We ran RPA@r2SCAN on gallium orthovanadate (GaVO4) [F-43m] and found that its E_f is -2.14 eV per atom.

We ran GGA-PBEsol on Al3Ga [C2/m] and found that its λep is 0.576 and its electron MFP at 300 K is 13.79 nm.